Crystal & Case & Functional & Remark & Isotropic hyperfine constant a(²⁹Si) [MHz] & Silicon-29 dipolar hyperfine coupling constant (A∥ − A_iso)/2 [MHz] \\
\hline
diamond cubic Si & substitutional zinc adjacent to carbon at an interstitial site, charge -1, spin 1/2, about C2v symmetry, nucleus: Si with 1 C at 1.80 Å and 3 Si at 2.33 to 2.46 Å, 1.8 Å from the atom with the most spin, mean of 2 alike & DD-PBE0 on HSE06 geometries & a lower, rearranged state exists; the isotropic part lacks core polarization & 25.1 & -0.39 \\